| crystal | space group | case | method | remark | result |
|---|---|---|---|---|---|
| MgRh$_{3}$V$_{2}$ | P4/mmm, #123 | in the unit cell of MgTi$_{2}$Rh$_{3}$ | DFT (r2SCAN) | - | resistivity times mean free path, ρλ (mean over directions) 16.13 10⁻¹⁶ Ω m²; resistivity times mean free path, ρλ (in the basal plane) 12.28 10⁻¹⁶ Ω m²; resistivity times mean free path, ρλ (along c) 43.33 10⁻¹⁶ Ω m² |
| CuPtW | P$\bar{6}$m2, #187 | - | DFT (PBEsol) | - | resistivity times mean free path, ρλ (mean over directions) 10.83 10⁻¹⁶ Ω m²; resistivity times mean free path, ρλ (in the basal plane) 15.18 10⁻¹⁶ Ω m²; resistivity times mean free path, ρλ (along c) 6.891 10⁻¹⁶ Ω m²; Poisson's ratio (Hill average) 0.314; longitudinal speed of sound in a polycrystal 5.010 km/s; transverse speed of sound in a polycrystal 2.610 km/s |
| HfRhPtZn | I-4m2 | - | DFT (PBEsol) | - | resistivity times mean free path, ρλ (mean over directions) 13.82 10⁻¹⁶ Ω m²; resistivity times mean free path, ρλ (in the basal plane) 42.41 10⁻¹⁶ Ω m²; resistivity times mean free path, ρλ (along c) 5.887 10⁻¹⁶ Ω m²; Poisson's ratio (Hill average) 0.336; longitudinal speed of sound in a polycrystal 4.560 km/s; transverse speed of sound in a polycrystal 2.265 km/s |
| CuHf$_{2}$Ru | P4/mmm, #123 | - | DFT (PBEsol) | - | resistivity times mean free path, ρλ (mean over directions) 11.13 10⁻¹⁶ Ω m²; resistivity times mean free path, ρλ (in the basal plane) 10.75 10⁻¹⁶ Ω m²; resistivity times mean free path, ρλ (along c) 11.97 10⁻¹⁶ Ω m²; Poisson's ratio (Hill average) 0.328; longitudinal speed of sound in a polycrystal 4.440 km/s; transverse speed of sound in a polycrystal 2.248 km/s |
| AgCdCu | I4mm, #107 | - | DFT (PBEsol) | - | resistivity times mean free path, ρλ (mean over directions) 8.322 10⁻¹⁶ Ω m²; resistivity times mean free path, ρλ (in the basal plane) 7.893 10⁻¹⁶ Ω m²; resistivity times mean free path, ρλ (along c) 9.336 10⁻¹⁶ Ω m²; Poisson's ratio (Hill average) 0.388 |
| YRhAu2 | I4/mmm | - | DFT (PBEsol) | - | resistivity times mean free path, ρλ (mean over directions) 26.42 10⁻¹⁶ Ω m²; resistivity times mean free path, ρλ (in the basal plane) 31.18 10⁻¹⁶ Ω m²; resistivity times mean free path, ρλ (along c) 20.24 10⁻¹⁶ Ω m²; Poisson's ratio (Hill average) 0.330; longitudinal speed of sound in a polycrystal 4.072 km/s; transverse speed of sound in a polycrystal 2.050 km/s |
| CGaSc$_{2}$ | R3m, #160 | - | DFT (PBEsol) | - | resistivity times mean free path, ρλ (mean over directions) 22.48 10⁻¹⁶ Ω m²; resistivity times mean free path, ρλ (in the basal plane) 18.39 10⁻¹⁶ Ω m²; resistivity times mean free path, ρλ (along c) 40.50 10⁻¹⁶ Ω m²; Poisson's ratio (Hill average) 0.305; longitudinal speed of sound in a polycrystal 5.862 km/s; transverse speed of sound in a polycrystal 3.105 km/s |
| CaS$_{2}$Y | P4/mmm, #123 | - | DFT (PBEsol) | - | resistivity times mean free path, ρλ (mean over directions) 16.91 10⁻¹⁶ Ω m²; resistivity times mean free path, ρλ (in the basal plane) 16.36 10⁻¹⁶ Ω m²; resistivity times mean free path, ρλ (along c) 18.12 10⁻¹⁶ Ω m²; Poisson's ratio (Hill average) 0.233; longitudinal speed of sound in a polycrystal 6.370 km/s; transverse speed of sound in a polycrystal 3.760 km/s |
| Hf$_{2}$PtZr | P4/mmm, #123 | - | DFT (PBEsol) | - | resistivity times mean free path, ρλ (mean over directions) 11.91 10⁻¹⁶ Ω m²; resistivity times mean free path, ρλ (in the basal plane) 10.69 10⁻¹⁶ Ω m²; resistivity times mean free path, ρλ (along c) 15.44 10⁻¹⁶ Ω m²; Poisson's ratio (Hill average) 0.309; longitudinal speed of sound in a polycrystal 4.003 km/s; transverse speed of sound in a polycrystal 2.103 km/s |
| ScPt2Ag | I4/mmm | - | DFT (PBEsol) | - | resistivity times mean free path, ρλ (mean over directions) 13.70 10⁻¹⁶ Ω m²; resistivity times mean free path, ρλ (in the basal plane) 14.79 10⁻¹⁶ Ω m²; resistivity times mean free path, ρλ (along c) 11.93 10⁻¹⁶ Ω m²; Poisson's ratio (Hill average) 0.318; longitudinal speed of sound in a polycrystal 4.469 km/s; transverse speed of sound in a polycrystal 2.310 km/s |
| Ni2CuIn | I-4m2 | - | DFT (PBEsol) | - | resistivity times mean free path, ρλ (mean over directions) 8.607 10⁻¹⁶ Ω m²; resistivity times mean free path, ρλ (in the basal plane) 10.11 10⁻¹⁶ Ω m²; resistivity times mean free path, ρλ (along c) 6.632 10⁻¹⁶ Ω m²; Poisson's ratio (Hill average) 0.361; longitudinal speed of sound in a polycrystal 4.908 km/s; transverse speed of sound in a polycrystal 2.288 km/s |
| CaPdAgZn | R3m | - | DFT (PBEsol) | - | resistivity times mean free path, ρλ (mean over directions) 11.49 10⁻¹⁶ Ω m²; resistivity times mean free path, ρλ (in the basal plane) 9.767 10⁻¹⁶ Ω m²; resistivity times mean free path, ρλ (along c) 17.75 10⁻¹⁶ Ω m²; Poisson's ratio (Hill average) 0.297; longitudinal speed of sound in a polycrystal 3.671 km/s; transverse speed of sound in a polycrystal 1.972 km/s |
| Ag$_{2}$CuW | I4/mmm, #139 | - | DFT (PBEsol) | - | resistivity times mean free path, ρλ (mean over directions) 12.79 10⁻¹⁶ Ω m²; resistivity times mean free path, ρλ (in the basal plane) 12.32 10⁻¹⁶ Ω m²; resistivity times mean free path, ρλ (along c) 13.86 10⁻¹⁶ Ω m²; Poisson's ratio (Hill average) 0.368 |
| Sc2PtPd | P4/mmm | - | DFT (PBEsol) | - | resistivity times mean free path, ρλ (mean over directions) 7.893 10⁻¹⁶ Ω m²; resistivity times mean free path, ρλ (in the basal plane) 7.862 10⁻¹⁶ Ω m²; resistivity times mean free path, ρλ (along c) 7.956 10⁻¹⁶ Ω m²; Poisson's ratio (Hill average) 0.376; longitudinal speed of sound in a polycrystal 4.456 km/s; transverse speed of sound in a polycrystal 1.986 km/s |
| NbSiAs | P4/nmm | -3% biaxial strain in the (110) plane | DFT (PBEsol) | doubtful | resistivity times mean free path, ρλ (mean over directions) 40.17 10⁻¹⁶ Ω m² |
| SrAu5 | F-43m | - | DFT (PBEsol) | - | resistivity times mean free path, ρλ (mean over directions) 21.09 10⁻¹⁶ Ω m²; Poisson's ratio (Hill average) 0.370; longitudinal speed of sound in a polycrystal 3.256 km/s; transverse speed of sound in a polycrystal 1.480 km/s; elastic Debye temperature 183.5 K |